DFT results

r2SCAN predicts that the (001) face of Ag$_{8}$Zn$_{2}$Ga (No. 12) (12.2 Å film) has a vacuum work function of 4.12 eV.

MS2 gives Hf2N2Se (Immm) (remark: doubtful: it includes the strain energy of another functional's geometry) a formation energy from the elements of -1.71 eV atom⁻¹.

HSE06 predicts that InGa2Sb3 (C2221) has a mean density of states in a window of roughly ±0.4 eV centred on E$_{F}$ of 0.377 states/eV per atom.

PBEsol predicts that a Cu substitutional on Si ($\mathrm{Cu_{Si}}$) in chalcopyrite MgSiAs$_{2}$ (1 in 10) has a ΔE$_{sub}$ of 2.26 eV.

LDA gives a (010) surface slab of ScAsTe (about 8 Å thick (on the ordered crystal's own axes), with P for the outermost As) a vacuum work function of 4.58 eV.

r2SCAN+SOC predicts that SrAu$_{2}$Al$_{2}$ (No. 129) has a mean atomic volume of 21.0 Å3/atom.

r2SCAN predicts that a (001) film of Hf2O (about 8 Å thick, with Ti for the outermost Hf) has a vacuum work function of 3.35 eV.

r2SCAN gives a neutral vanadium vacancy ($\mathrm{Vac_{V}}$) in HfVAl$_{2}$ (No. 123) (32-atom cell, from the pure elements) an energy of formation of 0.99 eV.